First-principles data

We ran PBEsol on BaSrNi2O6 (P-6m2, hexagonal) and found that its largest normal-mode wavenumber at the simulation cell's Brillouin-zone center is 654.5 cm^-1.
When O-site N in NiTeO (P4/nmm, tetragonal) (25% N substitution) is calculated with PBEsol+DMFT, the largest long-lived d-shell local moment in the paramagnetic state is 0.263 μB and the largest instantaneous d-shell magnetic moment is 1.094 μB.
We ran HSE06 on neutral W on the Ge site in WCoGe2Si2 (P4/mmm, tetragonal) (24-atom cell, chemical potentials of the pure elements) (remark: doubtful: it includes the strain energy of another functional's geometry) and found that its energy of formation is 1.67 eV.
We ran HSE06 on a neutral native O interstitial in Ba2CuO2F2 (I4/mmm, tetragonal) (35-atom host supercell) and found that its DOS near E_F (about ±0.4 eV) is 0.099 states/eV per atom.
When a (010)-oriented surface of BaAu2GeTe4 (I222, orthorhombic) (slab thickness = 7.9 Å) is calculated with optPBE-vdW, the ionization potential (IP) is 5.70 eV.
We ran HSE06 on a (001)-oriented surface of Sr3Ca4 (I4/mmm, tetragonal) (slab thickness = 15.1 Å) (remark: doubtful: it includes the strain energy of another functional's geometry) and found that its surface formation energy is 0.35 J m⁻².
We ran MACE-MPA-0 (machine-learned potential) on a (100)-oriented surface of Sc4Ge2O (I4/mmm, tetragonal) (slab thickness = 8.3 Å) and found that its surface formation energy is 1.12 J m⁻².
When U2Pt2Sn (P4/mbm) is calculated with PBEsol, the DOS near E_F (about ±0.4 eV) is 2.433 states/eV per atom, the spin polarization near the Fermi level is 69.73 % and the largest atomic spin magnetic moment is 1.617 μB.